Simulation summary

r2SCAN run on MnCu4ZnAl2 (space group P4/mmm), Hg substituting for Al (next to 8 Cu and 4 Mn), 1 in 8 (remark: doubtful: it relaxed to a cell whose proportions differ from the given one's by over 8%) finished: density of states within about 0.4 eV of the Fermi level = 0.293 states/eV per atom, spin polarisation near the Fermi level = -15.01 %, net spin moment of the cell = 16.24 μB, largest spin moment on one atom = 3.956 μB
v2-sregTM run on rhombohedral SmC3O6H3 (space group R3m) finished: density of states within about 0.4 eV of the Fermi level = 0.324 states/eV per atom, spin polarisation near the Fermi level = 99.84 %, largest spin moment on one atom = 4.903 μB
PBEsol run on cubic Hf1 Mg1 Pt1 Zn1 (space group F-43m), aluminum dopant on a platinum site, 12.5% Al finished: density of states within about 0.4 eV of the Fermi level = 0.361 states/eV per atom
LDA run on rhombohedral Ni1 Si2 Ti1 V2 (space group R-3m), neutral nickel monovacancy, 24-atom cell finished: density of states within about 0.4 eV of the Fermi level = 1.062 states/eV per atom
revTPSS run on rhombohedral Al9 Ca1 Y2 (space group R-3m) finished: density of states within about 0.4 eV of the Fermi level = 0.457 states/eV per atom
LDA run on hexagonal In1 N3 Zr4 (space group P63/mmc), phosphorus dopant on a nitrogen site (site 2 of 2), 1 in 18 finished: density of states within about 0.4 eV of the Fermi level = 0.294 states/eV per atom
HISS run on tetragonal Al3 Fe1 Mn2 (space group P4/mmm), gallium dopant on an aluminum site (13-fold site), 1 in 12 finished: density of states within about 0.4 eV of the Fermi level = 0.277 states/eV per atom, spin polarisation near the Fermi level = -45.05 %, net spin moment of the cell = 32.48 μB, largest spin moment on one atom = 3.908 μB
r2SCAN run on luzonite Cu3AsS4 finished: density of states within about 0.4 eV of the Fermi level = 0.180 states/eV per atom
r2SCAN run on tetragonal Ge4 In1 La2 Pt3 (space group P-4m2), neutral germanium monovacancy (site 3 of 3), 30-atom cell finished: density of states within about 0.4 eV of the Fermi level = 0.381 states/eV per atom
r2SCAN+rVV10 run on MgRu2Ge2 (space group P4/mbm) finished: density of states within about 0.4 eV of the Fermi level = 0.351 states/eV per atom
r2SCAN run on tetragonal Au2 Ca1 Ga1 Ge1 (space group P4/nmm) finished: density of states within about 0.4 eV of the Fermi level = 0.391 states/eV per atom
PBEsol run on tetragonal Ga1 Sb1 Zr4 (space group P4/mcc), neutral gallium monovacancy, 24-atom cell finished: density of states within about 0.4 eV of the Fermi level = 0.731 states/eV per atom
PBEsol run on monoclinic C1 Fe2 Ge2 La1 Y1 (space group Cm) finished: density of states within about 0.4 eV of the Fermi level = 0.565 states/eV per atom
TM run on monoclinic Ga4 La3 Pt4 (space group C2/m) finished: density of states within about 0.4 eV of the Fermi level = 0.498 states/eV per atom
r2SCAN run on cubic Co7 Cu1 (space group Fm-3m) finished: density of states within about 0.4 eV of the Fermi level = 0.889 states/eV per atom, spin polarisation near the Fermi level = -70.80 %, largest spin moment on one atom = 1.921 μB
LDA run on fcc Cu, gallium on a lattice site, 1 in 27 finished: density of states within about 0.4 eV of the Fermi level = 0.280 states/eV per atom